barium telluride Ba<sub>2</sub>Te<sub>3</sub> [P-1, triclinic]
functional: r2SCAN+rVV10
mean Ba Bader volume: 29.7 Å^3
mean Te Bader volume: 48.6 Å^3

Cr3GeC [Cmcm]
functional: r2SCAN
mean Cr Bader volume: 10.4 Å^3
mean Ge Bader volume: 17.9 Å^3
mean C Bader volume: 9.9 Å^3

C<sub>14</sub>H<sub>13</sub>NO<sub>4</sub> [Pc, monoclinic]
functional: r2SCAN+rVV10
mean C Bader volume: 9.3 Å^3
mean H Bader volume: 6.2 Å^3
mean O Bader volume: 17.0 Å^3
mean N Bader volume: 11.3 Å^3

Nb2S2IBr [Imm2]
functional: r2SCAN+rVV10
mean Nb Bader volume: 13.9 Å^3
mean S Bader volume: 25.5 Å^3
mean I Bader volume: 35.1 Å^3
mean Br Bader volume: 29.2 Å^3

intermetallic MnSn<sub>2</sub> [I4/mcm, tetragonal]
functional: r2SCAN
mean Mn Bader volume: 14.5 Å^3
mean Sn Bader volume: 25.2 Å^3

palladium iridium telluride Pd<sub>2</sub>IrTe<sub>4</sub> [C2/m, monoclinic]
functional: r2SCAN
mean Pd Bader volume: 18.3 Å^3
mean Ir Bader volume: 19.8 Å^3
mean Te Bader volume: 26.2 Å^3

yttrium gallium sulfide Y<sub>5</sub>GaS<sub>9</sub> [P-1, triclinic]
functional: r2SCAN+rVV10
mean Y Bader volume: 14.4 Å^3
mean Ga Bader volume: 13.1 Å^3
mean S Bader volume: 32.6 Å^3

rhombohedral RbLi2Au2Sb2 [#166]
functional: r2SCAN+rVV10
mean Rb Bader volume: 29.9 Å^3
mean Li Bader volume: 3.7 Å^3
mean Au Bader volume: 30.6 Å^3
mean Sb Bader volume: 36.9 Å^3

Gd<sub>4</sub>Te<sub>3</sub>Se<sub>4</sub> [C2/m, monoclinic]
functional: r2SCAN+rVV10
mean Gd Bader volume: 17.8 Å^3
mean Te Bader volume: 43.2 Å^3
mean Se Bader volume: 33.3 Å^3

intermetallic HfMnAl<sub>2</sub> [P4/mmm, tetragonal]
functional: r2SCAN
mean Hf Bader volume: 16.4 Å^3
mean Mn Bader volume: 16.6 Å^3
mean Al Bader volume: 16.8 Å^3

lanthanum indium nitride La<sub>2</sub>InN<sub>3</sub> [C2/c, monoclinic]
functional: r2SCAN
mean La Bader volume: 20.2 Å^3
mean In Bader volume: 15.2 Å^3
mean N Bader volume: 16.2 Å^3

intermetallic Pr<sub>3</sub>NiGa<sub>10</sub> [Pmmm, orthorhombic]
functional: r2SCAN
mean Pr Bader volume: 21.9 Å^3
mean Ni Bader volume: 14.6 Å^3
mean Ga Bader volume: 19.7 Å^3